Relaxed structures from a DFT study of dicobalt hexacarbonyl tert-butylacetylene adsorbed on a free monolayer of WS2

They can include metastable forms and reference structures, such as a clean host or a free molecule. Learned potentials proposed many of the starting structures, and made any amorphous part.

A slab (C12Co2H10O6S32W16), relaxed in r2SCAN+rVV10 with the first atom held:
78
Lattice="12.6823 0 0 -6.3411 10.9832 0 0 0 27" pbc="T T F"
S 1.585 0.915 5
S 4.756 0.917 4.995
S 7.926 0.919 4.996
S 11.098 0.918 4.998
S 0 3.663 5
S 3.169 3.664 4.998
S 6.342 3.665 4.996
S 9.511 3.665 4.996
S -1.588 6.41 4.998
S 1.584 6.41 4.998
S 4.757 6.412 4.996
S 7.927 6.412 5
S -3.173 9.155 5.001
S -0.001 9.157 4.994
S 3.172 9.158 4.996
S 6.342 9.157 5.001
W 0 1.831 6.562
W 3.172 1.831 6.558
W 6.341 1.834 6.558
W 9.511 1.834 6.559
W -1.588 4.58 6.56
W 1.585 4.579 6.562
W 4.758 4.581 6.557
W 7.926 4.58 6.56
W -3.171 7.325 6.564
W -0.004 7.328 6.558
W 3.172 7.328 6.557
W 6.342 7.327 6.562
W -4.756 10.071 6.565
W -1.585 10.071 6.559
W 1.585 10.072 6.557
W 4.756 10.072 6.562
S 1.587 0.92 8.127
S 4.758 0.916 8.12
S 7.926 0.919 8.121
S 11.094 0.919 8.124
S -0.008 3.66 8.121
S 3.179 3.66 8.117
S 6.341 3.664 8.123
S 9.509 3.663 8.121
S -1.585 6.409 8.126
S 1.583 6.421 8.115
S 4.755 6.411 8.121
S 7.926 6.409 8.126
S -3.168 9.156 8.126
S 0 9.159 8.121
S 3.169 9.158 8.122
S 6.34 9.157 8.127
H 1.63 4.613 10.001
H 3.105 7.179 10.711
H 4.603 5.063 10.939
C 1.605 4.615 11.074
O -0.347 7.803 11.311
O -0.18 1.229 11.414
O 4.105 1.876 11.386
O -2.154 3.855 11.403
C -0.082 6.774 11.734
C 0.562 2.001 11.815
C 3.183 2.414 11.797
C -1.209 4.369 11.789
C 3.221 7.326 11.787
C 4.679 5.304 12.002
H 4.102 7.951 11.954
H 5.528 5.979 12.139
C 2.233 5.105 12.152
H 2.349 7.865 12.16
Co 1.742 3.209 12.391
Co 0.274 5.178 12.358
C 3.396 5.981 12.51
H 4.883 4.386 12.554
C 3.495 6.209 14.016
C 0.091 5.43 14.115
C 1.912 2.992 14.154
H 4.367 6.825 14.245
H 2.609 6.723 14.393
H 3.598 5.263 14.55
O -0.015 5.589 15.241
O 2.026 2.866 15.283

A slab (C12Co2H10O6S32W16), relaxed in r2SCAN+rVV10 with the first atom held:
78
Lattice="12.6823 0 0 -6.3411 10.9832 0 0 0 27" pbc="T T F"
S 1.585 0.915 5
S 4.753 0.915 5.001
S 7.926 0.916 5.004
S 11.095 0.916 5.005
S 0 3.663 5.005
S 3.17 3.663 5.007
S 6.338 3.663 5.006
S 9.51 3.661 5.007
S -1.586 6.407 5.003
S 1.586 6.405 5.007
S 4.755 6.405 5.008
S 7.924 6.406 5.005
S 3.171 9.15 5.004
S -3.172 9.152 5.002
S -0.001 9.151 5.002
S 6.34 9.15 5.004
W 0.003 1.832 6.565
W 3.169 1.83 6.565
W 6.336 1.831 6.564
W 9.51 1.831 6.569
W -1.585 4.578 6.567
W 1.584 4.576 6.571
W 4.755 4.576 6.572
W 7.923 4.578 6.568
W -3.171 7.322 6.565
W -0.001 7.322 6.566
W 3.17 7.321 6.57
W 6.34 7.322 6.569
W -4.757 10.068 6.565
W -1.587 10.068 6.564
W 1.584 10.065 6.564
W 4.756 10.066 6.566
S 1.586 0.914 8.128
S 4.751 0.914 8.126
S 7.915 0.909 8.123
S 11.105 0.912 8.124
S -0.003 3.661 8.133
S 3.169 3.658 8.133
S 6.34 3.658 8.134
S 9.511 3.67 8.128
S -1.586 6.41 8.127
S 1.583 6.408 8.132
S 4.756 6.407 8.134
S 7.927 6.409 8.131
S -3.171 9.153 8.127
S -0.002 9.153 8.129
S 3.169 9.152 8.129
S 6.342 9.153 8.131
H 9.484 1.782 10.011
H 4.559 10.197 10.739
H 1.987 9.979 11.004
C 9.485 1.817 11.085
O 5.853 1.05 11.363
O 0.534 1.893 11.354
O 7.463 5.079 11.388
O -1.948 5.454 11.403
C 6.78 1.577 11.777
C -0.49 2.191 11.768
C 7.749 4.049 11.794
C -1.993 4.381 11.792
C 4.642 10.038 11.816
H 4.737 8.965 11.998
C 2.164 9.813 12.069
C 9.579 1.04 12.173
H 2.313 8.742 12.228
H 5.555 10.522 12.168
Co 8.187 2.423 12.381
Co 10.629 2.696 12.372
C 3.405 10.582 12.55
H 1.275 10.119 12.622
C 7.889 2.393 14.14
C 10.913 2.748 14.132
C 3.574 10.402 14.056
H 3.67 9.342 14.299
H 4.469 10.914 14.412
H 2.713 10.798 14.598
O 7.702 2.361 15.266
O -1.598 2.774 15.261

A slab (C12Co2H10O6S32W16), relaxed in r2SCAN+rVV10 with the first atom held:
78
Lattice="12.6823 0 0 -6.3411 10.9832 0 0 0 27" pbc="T T F"
S 1.585 0.915 5
S 4.759 0.912 5.002
S 7.925 0.912 5.002
S 11.096 0.912 5.002
S 0 3.659 5.004
S 3.174 3.661 5.003
S 6.342 3.659 5.007
S 9.51 3.66 5.004
S -1.586 6.404 5.004
S 1.587 6.404 5.005
S 4.757 6.403 5.007
S 7.926 6.402 5.007
S -3.169 9.147 5.002
S 0 9.148 5.003
S 3.171 9.146 5.002
S 6.341 9.146 5.002
W -0.001 1.828 6.564
W 3.174 1.829 6.561
W 6.342 1.827 6.567
W 9.509 1.828 6.563
W -1.587 4.574 6.566
W 1.588 4.574 6.566
W 4.757 4.573 6.57
W 7.927 4.573 6.571
W -3.17 7.318 6.568
W 0 7.318 6.566
W 3.171 7.318 6.568
W 6.342 7.318 6.569
W -4.755 10.062 6.56
W -1.585 10.064 6.564
W 1.586 10.064 6.564
W 4.756 10.061 6.563
S 1.593 0.909 8.116
S 4.756 0.911 8.128
S 7.927 0.91 8.128
S 11.089 0.907 8.121
S 0 3.664 8.125
S 3.171 3.655 8.13
S 6.342 3.656 8.133
S 9.513 3.656 8.132
S -1.585 6.404 8.13
S 1.585 6.404 8.131
S 4.756 6.404 8.134
S 7.928 6.404 8.133
S -3.17 9.15 8.127
S 0.001 9.15 8.127
S 3.17 9.15 8.128
S 6.343 9.151 8.128
H -0.004 1.776 10.03
H -4.656 10.3 10.753
H 2.987 1.562 10.887
C -0.026 1.758 11.104
O 4.754 9.345 11.316
O 8.851 2.066 11.387
O 2.125 4.766 11.392
O -2.185 4.9 11.476
C 9.841 1.668 11.799
C 1.287 4.119 11.825
C -4.484 10.193 11.827
C 4.894 10.394 11.75
C -1.357 4.222 11.876
C 3.107 1.372 11.957
H -3.535 9.671 11.972
H 4.025 0.798 12.101
C 0.658 1.329 12.174
H -5.278 9.573 12.246
Co 11.402 1.034 12.383
Co -0.04 3.156 12.436
C 1.912 0.583 12.516
H 3.221 2.328 12.469
C 2.072 0.398 14.023
C 11.245 0.751 14.138
C 0.12 3.37 14.2
H -3.347 10.838 14.238
H -5.102 10.812 14.437
H 2.119 1.361 14.534
O 11.158 0.572 15.263
O 0.23 3.495 15.33

A slab (C12Co2H10O6S32W16), relaxed in r2SCAN+rVV10 with the first atom held:
78
Lattice="12.6823 0 0 -6.3411 10.9832 0 0 0 27" pbc="T T F"
S 1.585 0.915 5
S 4.754 0.913 5.001
S 7.926 0.91 4.997
S 11.095 0.91 4.998
S 0 3.662 4.999
S 3.169 3.661 5.004
S 6.338 3.661 4.999
S 9.511 3.66 4.997
S -1.583 6.406 4.999
S 1.584 6.407 5.007
S 4.753 6.406 5.006
S 7.923 6.405 4.998
S 3.17 9.149 5.007
S -3.171 9.151 5.001
S -0.001 9.15 5.006
S 6.34 9.151 5.004
W -0.005 1.831 6.559
W 3.169 1.83 6.564
W 6.344 1.83 6.559
W 9.511 1.829 6.558
W -1.587 4.575 6.561
W 1.583 4.575 6.567
W 4.755 4.574 6.566
W 7.925 4.574 6.56
W -3.172 7.316 6.559
W -0.003 7.32 6.569
W 3.169 7.321 6.57
W 6.341 7.32 6.566
W -4.757 10.065 6.564
W -1.586 10.065 6.565
W 1.584 10.067 6.567
W 4.755 10.067 6.567
S 1.574 0.918 8.12
S 4.764 0.918 8.121
S 7.929 0.917 8.123
S 11.093 0.917 8.124
S -0.005 3.659 8.126
S 3.169 3.659 8.129
S 6.343 3.658 8.126
S 9.51 3.659 8.123
S -1.59 6.402 8.126
S 1.582 6.405 8.133
S 4.757 6.404 8.131
S 7.926 6.401 8.123
S -3.172 9.139 8.122
S -0.002 9.153 8.132
S 3.17 9.153 8.132
S 6.342 9.151 8.13
H 3.167 0.018 10.036
H 1.747 2.587 10.857
H 4.337 2.754 10.991
C -3.173 10.948 11.109
O 12.129 0.001 11.36
O 6.828 0.601 11.383
O 8.146 7.334 11.416
O -1.244 7.61 11.39
C 5.884 0.103 11.794
C -4.456 8.407 11.802
C -1.503 8.647 11.795
C -5.884 10.649 11.778
C 1.726 2.747 11.938
C 4.219 2.913 12.066
H 1.671 3.822 12.124
C 3.103 0.728 12.209
H 4.107 3.985 12.243
H 0.823 2.287 12.339
Co -4.341 10.088 12.386
Co -1.892 10.282 12.393
C 2.986 2.17 12.604
H 5.128 2.579 12.569
C 2.896 2.341 14.118
C -4.633 10.035 14.145
C -1.592 10.275 14.151
H 2.826 3.401 14.372
H 2.014 1.837 14.516
H 3.779 1.932 14.612
O -4.811 10.009 15.273
O -1.405 10.281 15.278

A slab (C12Co2H10O6S32W16), relaxed in r2SCAN+rVV10 with the first atom held:
78
Lattice="12.6823 0 0 -6.3411 10.9832 0 0 0 27" pbc="T T F"
S 1.585 0.915 5
S 4.75 0.914 4.998
S 7.923 0.917 4.997
S 11.095 0.917 4.998
S -0.005 3.664 5
S 3.167 3.662 4.999
S 6.339 3.666 4.998
S 9.509 3.664 5.002
S -1.59 6.409 5.006
S 1.579 6.407 4.999
S 4.756 6.407 4.998
S 7.925 6.409 5.005
S -3.174 9.153 5.006
S -0.006 9.153 5.002
S 3.167 9.153 4.997
S 6.341 9.153 5.002
W 0 1.833 6.559
W 3.167 1.832 6.562
W 6.334 1.834 6.557
W 9.508 1.833 6.561
W -1.588 4.577 6.567
W 1.582 4.577 6.562
W 4.753 4.577 6.561
W 7.923 4.577 6.566
W -3.174 7.324 6.57
W -0.003 7.323 6.566
W 3.167 7.319 6.557
W 6.338 7.323 6.565
W -4.759 10.07 6.567
W -1.589 10.07 6.567
W 1.58 10.069 6.559
W 4.754 10.069 6.56
S 1.583 0.919 8.127
S 4.752 0.92 8.125
S 7.914 0.922 8.116
S 11.101 0.92 8.119
S -0.001 3.661 8.126
S 3.168 3.663 8.124
S 6.335 3.661 8.124
S 9.508 3.66 8.129
S -1.587 6.407 8.131
S 1.584 6.406 8.125
S 4.751 6.407 8.124
S 7.921 6.407 8.131
S 3.167 9.145 8.113
S -3.174 9.156 8.132
S -0.001 9.155 8.128
S 6.336 9.153 8.128
H 3.11 10.957 10.039
H 1.75 8.316 10.848
H 4.346 8.249 10.912
C 9.438 0.007 11.114
O -0.616 10.731 11.347
O -1.537 3.424 11.411
O 7.87 3.508 11.377
O -5.9 10.563 11.382
C 12.153 0.008 11.808
C 6.711 0.139 11.775
C 10.962 2.376 11.827
C 8.008 2.452 11.793
C 1.769 8.132 11.926
C 4.267 8.072 11.988
H 1.771 7.052 12.088
H 4.209 6.994 12.154
C 3.063 10.206 12.2
Co 10.673 0.717 12.417
Co 8.216 0.785 12.392
H 0.856 8.538 12.363
H 5.176 8.44 12.467
C 3.019 8.753 12.57
C 2.976 8.551 14.082
C 10.959 0.713 14.178
C 7.912 0.81 14.15
H 2.949 7.485 14.317
H 2.088 9.016 14.514
H 3.857 8.981 14.56
O 11.138 0.698 15.306
O 7.727 0.816 15.277

A slab (C12Co2H10O6S32W16), relaxed in r2SCAN+rVV10 with the first atom held:
78
Lattice="12.6823 0 0 -6.3411 10.9832 0 0 0 27" pbc="T T F"
S 1.585 0.915 5
S 4.754 0.915 5.002
S 7.925 0.912 4.998
S 11.094 0.913 4.996
S 0 3.665 4.998
S 3.17 3.663 5.004
S 6.338 3.664 5
S 9.51 3.663 4.997
S -1.585 6.408 5
S 1.585 6.409 5.006
S 4.754 6.409 5.007
S 7.922 6.408 5.001
S -3.172 9.153 5.003
S -0.002 9.153 5.006
S 3.168 9.152 5.007
S 6.339 9.152 5.005
W -0.006 1.833 6.557
W 3.169 1.832 6.564
W 6.343 1.833 6.56
W 9.51 1.831 6.558
W -1.587 4.577 6.561
W 1.583 4.577 6.566
W 4.755 4.577 6.567
W 7.925 4.577 6.562
W -3.172 7.318 6.561
W -0.002 7.322 6.567
W 3.169 7.323 6.571
W 6.341 7.323 6.569
W -4.758 10.068 6.565
W -1.587 10.067 6.566
W 1.583 10.069 6.568
W 4.754 10.069 6.566
S 1.572 0.922 8.118
S 4.763 0.92 8.121
S 7.928 0.92 8.124
S 11.092 0.92 8.122
S -0.005 3.66 8.125
S 3.169 3.662 8.127
S 6.343 3.661 8.127
S 9.51 3.661 8.123
S -1.588 6.403 8.126
S 1.582 6.406 8.132
S 4.756 6.407 8.133
S 7.928 6.404 8.127
S -3.173 9.143 8.124
S -0.003 9.153 8.132
S 3.169 9.156 8.131
S 6.34 9.155 8.132
H 3.13 0.046 10.029
H 4.536 2.653 10.859
H 1.93 2.772 10.882
C 3.119 0.013 11.103
O 6.831 0.141 11.346
O 12.113 0.579 11.403
O 7.599 7.634 11.383
O -1.797 7.433 11.46
C 0.391 0.105 11.804
C -1.891 8.507 11.841
C -4.845 8.675 11.792
C -0.512 10.775 11.775
C 4.505 2.836 11.936
C 2.006 2.961 11.956
H 4.533 3.915 12.101
H 2.099 4.039 12.107
C 3.155 0.798 12.188
H 5.398 2.4 12.387
H 1.083 2.631 12.432
Co -2.039 10.193 12.4
Co -4.492 10.318 12.391
C 3.228 2.249 12.559
C 3.25 2.452 14.071
C -1.733 10.19 14.159
C -4.776 10.303 14.152
H 3.302 3.517 14.307
H 2.349 2.045 14.534
H 4.117 1.963 14.519
O -1.541 10.198 15.284
O -4.946 10.3 15.281
